First-principles data

Pd2PtCo3O6 in C2/m
functional: GGA-PBE
electronic density of states near the Fermi level (within about 0.4 eV): 0.316 states/eV per atom

Hf3Al3C5 in P63/mmc, at 5 GPa
functional: r²SCAN
electronic density of states near the Fermi level (within about 0.4 eV): 0.074 states/eV per atom